DFT results

According to RPBE, Ru (ruthenium) (P63/mmc, No. 194) (uniaxial tension along [0001] superimposed on a constant hydrostatic tensile stress of 2 GPa, other stress components relaxed, stress and strain relative to the hydrostatic state) has a true tensile stress (at 1% tensile strain) of 5.00 GPa, a true tensile stress (at 2.5% tensile strain) of 12.0 GPa and a true tensile stress (at 5% tensile strain) of 22.3 GPa.
According to scalar-relativistic PBE0, the Ga–I pair (neutral atoms, isolated) (lowest-energy electronic solution found, head-on encounter, energy as ECM) (remark: not checked against measurements) has a distance of closest approach (at 1000 eV) of 0.652 Å and a distance of closest approach (at 3000 eV) of 0.4639 Å.
At the r²SCAN+rVV10 level, the reaction SiH2Cl2(g) → SiHCl2* + H* (dissociative adsorption; SiHCl2 goes to the Ge rest atom and H to the Ge adatom) at an adatom and the nearest rest atom (bare Ge and bare Ge) on clean germanium (111) surface with a 2×2 array of adatoms (1.66 nm² supercell) shows a zero-point correction to the activation barrier (from the adsorbed state) of -0.04 eV, a zero-point correction to the transition-state energy (relative to the separated reactants) of -0.03 eV, a zero-point correction to the adsorption energy before reaction of 0.01 eV and a zero-point correction to the reaction energy (from the separated reactants to the product) of -0.03 eV.
At the ωB97M-V/C-PCM//B3LYP-D4 level, zinc–oxygen bond breaking in Zn(OH)(H2O)2–OIn(OH)2(H2O) on reaction with H3PO4 in water (cluster model of an oxide of indium, gallium, zinc or tin, for example IGZO or ITO) (3 additional explicit H₂O, etchant at 1 mol L⁻¹, path starting with binding of the new group at the metal center) (remark: this method missed its lab check; includes the metal's uptake of water; the metal may hold too few waters; forms with a further bridge, which can be much lower, were left out) shows a Gibbs energy of the reactant complex relative to the separated reactants (25 °C) of -29.2 kJ/mol, a Gibbs energy of the first transition state relative to the separated reactants (Zn-O forms, 25 °C) of -40.6 kJ/mol, a Gibbs energy of the intermediate relative to the separated reactants (with the bond whole and a new group other than water on the metal, 25 °C) of -77.4 kJ/mol, a Gibbs energy of the second transition state relative to the separated reactants (Zn-O breaks, 25 °C) of -51.8 kJ/mol and a Gibbs energy of the product complex relative to the separated reactants (25 °C) of -52.3 kJ/mol.
According to B2GP-PLYP-D3(BJ)//ωB97X-D3(BJ), the gas-phase ion-pair formation e⁻ + TaMe5 → TaMe4⁺ + CH3⁻ + e⁻ (remark: not checked against measurements) has a thermochemical threshold energy at 0 K of 8.05 eV.
According to PBE0-D3(BJ), the gas-phase reaction TiMe(OMe)3 → TiMe(OMe)2 + OMe (remark: not checked against measurements) has a bond dissociation enthalpy at 298 K of 402.6 kJ/mol and a reaction entropy at 298 K and 1 bar of 192 J/(mol K).
According to BEEF-vdW on rev-vdW-DF2 geometries, an ordered monolayer of the phosphonic acid C10H6F17O3P (R-PO(OH)2 → RPO3* + H2, R = 1H,1H,2H,2H-perfluorodecyl) on bare Cu(100) surface (remark: not checked against measurements; a small difference, which magnifies errors) has a reaction energy per added molecule (on going from 2.25 to 2.63 per nm², negative if favourable) of -1.8 eV and a reaction energy per added molecule (on going from 2.63 to 3.16 per nm², negative if favourable) of -1.6 eV.
At the hybrid DFT (HSE06) level, Si-site Ta in 4H-silicon carbide (P63mc, No. 186) (global-minimum configuration found for each charge state) (remark: not checked against measurements) shows a transition level above valence band (0/-1) of 3.10 eV, a pressure coefficient of the transition level's height above the valence band (0/-1) of 5 meV/GPa and a pressure coefficient of the transition level's depth below the conduction band (0/-1) of -3 meV/GPa.
According to harmonic transition-state theory on r²SCAN+rVV10//rev-vdW-DF2, the reaction HCOOH* → HCO* + OH* on Mo(110) precovered with 1.7 PhEt per nm² (1.75 nm² cell, PhEt: ethylbenzene) (remark: the same calculation in rev-vdW-DF2 missed its lab check on clean surfaces' barriers; the search may have missed a lower arrangement of the layer) has a log10 of the forward rate constant in s⁻¹ (200 °C) of 9.6, a log10 of the forward rate constant in s⁻¹ (300 °C) of 10.3, a log10 of the forward rate constant in s⁻¹ (400 °C) of 10.8 and a log10 of the backward rate constant in s⁻¹ (300 °C, per site at unit coverages) of -3.5.
At the HISS level, an Au interstitial defect in monoclinic hafnium oxide (overall spin moment 1 μB when the defect charge is +2, 0 μB when it is +1) (remark: one charge is never the lowest (negative U); the host also self-traps holes; such values missed their lab check) shows a vertical emission energy if radiative (hole capture at charge +1) of 0.76 eV and a vertical photoionization energy (hole release from charge +2) of 4.60 eV.
According to DFT (r2SCAN), an In atom (bonded to 5 O; 3.39 Å from the defect) at an O vacancy holding two H (charge +2; as one H on metal and a hydroxyl; the missing O was bonded to 2 Ga and 2 Zn; nearest metals Ga at 1.8 Å, Ga at 1.9 Å, Zn at 2.6 Å, Zn at 3.4 Å and Zn at 3.6 Å) in a-InGaZnO4 at a low density of 5.24 g/cm³ (remark: such values missed their lab check, which had only other elements; a learned potential made the glass; includes a lasting rearrangement of the glass) has a quadrupole coupling C_Q of ¹¹⁵In of -248 MHz and a field-gradient asymmetry η of 0.62.
At the dielectric-dependent range-separated hybrid r²SCAN level, a vacancy of Pd in free-standing monolayer PdS2 (pentagonal) (remark: a charge is only barely stable; such values missed their lab check) shows a transition level above valence band (-1/-2) of 2.73 eV, a transition level below conduction band (-1/-2) of 0.03 eV and a transition level relative to the vacuum level (-1/-2) of -3.80 eV.
At the transition-state theory on rev-vdW-DF2//r²SCAN+rVV10 level, the reaction Mo(NtBu)2(NMe2)2 → Mo(NtBu)2(NMe2)* + NMe2* (Mo(NtBu)2(NMe2)2 = bis(tert-butylimido)bis(dimethylamido)molybdenum) at a full inhibitor layer of trimethoxy(propyl)silane (bound by Si(nPr)(OMe)3 → SiC5H13O2* + CH3O*; 1.7 per nm²), less one molecule per cell, on clean TiN(100) (1.78 nm² supercell, gas pressure 10 Pa) (remark: not checked against measurements; from a constrained structure, not a true saddle; with estimated vibrations) shows a log10 of the rate constant of the reaction from the adsorbed state in s⁻¹ (250 °C) of -1.3.
According to scalar-relativistic MP2, the Cr–Cs pair (neutral atoms, isolated) (ΔE = E_pair − ΣE_atom, lowest electronic state identified) (remark: not checked against measurements) has an interaction energy (0.4 Å apart) of 3936.5 eV, an interaction energy (0.45 Å apart) of 2839.9 eV, an interaction energy (0.5 Å apart) of 2052.2 eV, an interaction energy (0.6 Å apart) of 1111.4 eV, an interaction energy (0.7 Å apart) of 653.3 eV and an interaction energy (0.8 Å apart) of 410.3 eV.
According to rev-vdW-DF2, solid Al2(StBu)6 (molecular crystal, space group P-1, 1 formula unit per primitive cell, an ordered model of a disordered crystal) has a density of 1.189 g/cm³.
At the PBEsol (partly with r²SCAN force constants) + T-matrix level, interstitial H in zinc-blende GaAs (F-43m) (charge -1) (remark: not checked against measurements; the defect's scattering is probably a little low; a weak resonance can come from the cell's size; from a small supercell, whose images affect the defect strongly) shows a resonant phonon-scattering frequency of 1.4 THz.